Compound; Space group; System; Theory; Median phonon mean free path for heat conduction [nm]; Median heat-carrier speed [km s⁻¹]; Median relaxation time of heat-carrying phonons [ps]
Na₂Ba₂UO₂S₄; P1̄; 300 K; r²SCAN; 11; 2.2; 4.8
CaTiTeO₆; P3̄1c; 300 K; r²SCAN; 29; 3.2; 9.9
MgRh2SnO6; R3; at 300 K; r²SCAN; 150; 3.5; 36
Cr(SO₄)F; P1̄; 300 K; r2SCAN+U; 17; 3.4; 5.3
zinc-blende InAs; F-43m; at 300 K; r2SCAN+rVV10; 400; 2.2; 170
Sr₂YMn₃O₈; P4/mmm; 300 K; r2SCAN+U; 7.8; 3.2; 3.1
Ge₃AsP₂; C2/m; 300 K; r2SCAN+rVV10; 110; 2.3; 43
ε-NiIn; P6/mmm; 300 K; r²SCAN; 15; 2.1; 7.6